1. pristine copper (111) substrate, O atom (in C5CrO5; bonded to C; one of 5 alike) of reacted Cr(CO)6 (split into C5CrO5 (on Cu) and CO (on Cu)), adsorbate coverage of 1.14 per nm²: RPBE ΔSCF on r²SCAN+rVV10 geometries (remark: its lab check passed, but had no case like this; other products may be lower) core-level O 1s binding energy (from the Fermi level, calibrated to one measured line) 532.14 eV
2. (110) surface of molybdenum with a 2×1 superstructure of oxygen in threefold hollows at half-monolayer coverage, O atom (bonded to C, and to 2 Mo of the surface) of intact adsorbed CO2, adsorbate coverage of 0.89 per nm²: RPBE ΔSCF on r²SCAN+rVV10 geometries core-level O 1s binding energy (from the Fermi level, calibrated to one measured line) 531.17 eV
3. non-crystalline La2O3 layer over a non-crystalline HfO2 underlayer, mean line of the regular O atoms inside the amorphous La2O3 in a stack: HSE06 ΔSCF (remark: one small model of the interface) core-level O 1s binding energy (from the valence band maximum of amorphous La2O3, calibrated to one measured line) 526.71 eV
4. hydroxylated m-HfO2(-111) with terminal and bridging OH coverages of 2.3 and 2.3 nm⁻², O atom (bonded to H and C; accepting an H bond from O) of intact adsorbed hexafluoroacetylacetone (enol), adsorbate coverage of 0.76 per nm²: HSE06 ΔSCF on r²SCAN+rVV10 geometries (remark: its lab check passed, but had no case like this; at best metastable, as a reacted form is lower; a bond of the surface opens) core-level O 1s binding energy (from the vacuum level of the adsorbate-free surface, calibrated to one measured line) 538.79 eV, core-level O 1s binding-energy shift (relative to the substrate's own line) 3.59 eV
5. α-cristobalite SiO2(101) slab with single (Q3) silanols at a coverage of 4.9 nm⁻², surface O atom (bonded to H and Si, and to Hf of the adsorbate; donating an H bond to O; 0.1 Å below the adsorbate-free surface's top heavy atom) beside the adsorbed product of the step O-HfI3* + H2O → O-HfI2(OH)* + HI (earlier: HfI4 binds at O-H and loses I as HI), adsorbate coverage of 0.61 per nm²: r²SCAN ΔSCF on r²SCAN+rVV10 geometries (remark: its lab check passed, but had no case like this; the product may have lower forms) core-level O 1s binding energy (from the vacuum level of the adsorbate-free surface, calibrated to one measured line) 539.38 eV, core-level O 1s binding-energy shift (relative to the substrate's own line) 1.40 eV, initial-state part of the O 1s shift (relative to the substrate's own line) 1.41 eV, final-state (screening) part of the O 1s shift (relative to the substrate's own line) -0.01 eV
6. (2×2)-O_fcc/Ir(111) at θ_O = 0.25, surface O atom (bonded to Ir, and to Ta of the adsorbate; 0.7 Å above the adsorbate-free surface's top heavy atom) beside intact adsorbed TaCl5, adsorbate coverage of 0.98 per nm²: RPBE ΔSCF on r²SCAN+rVV10 geometries (remark: its lab check passed, but had no case like this; at best metastable, as a reacted form is lower; a bond of the surface opens) core-level O 1s binding energy (from the Fermi level, calibrated to one measured line) 529.82 eV
7. TiN(001)–monoclinic HfO2(010)–TiN(001) sandwich structure, O atom (bonded to 3 Hf at 2.07 to 2.16 Å; 2.0 Å from the defect's centre; 3.6 Å into the monoclinic HfO2(010) from the electrode's outer plane) at an O vacancy (2.0 Å into the monoclinic HfO2(010) from the electrode's outer plane) in a stack: r²SCAN ΔSCF (remark: atoms' shifts narrowly missed their lab check; one small model of the interface; the stack has a lower, rebuilt form; the oxide's binding energies are probably too high) core-level O 1s binding energy (from the Fermi level, calibrated to one measured line) 531.02 eV
8. bare (100)-oriented silicon surface with asymmetric dimers in a primitive (2×2) pattern, O atom (bonded to C, and to Si of the surface) of intact adsorbed acetic acid, adsorbate coverage of 0.85 per nm²: r²SCAN ΔSCF on r²SCAN+rVV10 geometries core-level O 1s binding energy (from the vacuum level of the adsorbate-free surface, calibrated to one measured line) 536.12 eV
9. hydroxylated wurtzite ZnO(0001) (5.6 bridging OH/nm²), surface O atom (bonded to H and 3 Zn; level with the adsorbate-free surface's top heavy atom) beside the adsorbed product of the step OH* + aniline → NHPh* + H2O, adsorbate coverage of 0.92 per nm²: HSE06 ΔSCF on r²SCAN+rVV10 geometries (remark: the slab has an unscreened polarization field; the slab's own field lowers the top's lines by roughly 0.2 eV against the substrate's; the product may have lower forms) core-level O 1s binding energy (from the vacuum level of the adsorbate-free surface, calibrated to one measured line) 534.17 eV, core-level O 1s binding-energy shift (relative to the substrate's own line) 1.05 eV
10. (OH + H)/AlN(10-10) (one Al-OH bond per top Al, one N-H bond per top N), surface O atom (bonded to Al, and to Hf of the adsorbate; accepting an H bond from N; level with the adsorbate-free surface's top heavy atom) beside the adsorbed product of the step O-H* + Hf(NMe2)4 → O-Hf(NMe2)3* + HNMe2, adsorbate coverage of 1.08 per nm²: r²SCAN ΔSCF on r²SCAN+rVV10 geometries (remark: its lab check passed, but had no case like this; the surface is metastable, as it has a lower form; the product may have lower forms) core-level O 1s binding energy (from the vacuum level of the adsorbate-free surface, calibrated to one measured line) 534.49 eV
11. non-crystalline Al2O3 layer over a non-crystalline InGaZnO4 underlayer, mean line of the regular O atoms inside the amorphous Al2O3 in a stack: r²SCAN ΔSCF on HSE06 geometries (remark: one small model of the interface; the band offset between the layers probably has the wrong sign) core-level O 1s binding energy (from the valence band maximum of amorphous InGaZnO4, calibrated to one measured line) 529.12 eV
12. hydroxylated α-Al2O3(0001) termination with 15.3 μ-OH/nm², surface O atom (bonded to H and 2 Al, and to Al of the adsorbate; donating 2 H bonds to O; 0.2 Å above the adsorbate-free surface's top heavy atom) beside intact adsorbed AlMe3, adsorbate coverage of 0.73 per nm²: HSE06 ΔSCF on r²SCAN+rVV10 geometries (remark: its lab check passed, but had no case like this) core-level O 1s binding energy (from the vacuum level of the adsorbate-free surface, calibrated to one measured line) 536.33 eV, core-level O 1s binding-energy shift (relative to the substrate's own line) 2.17 eV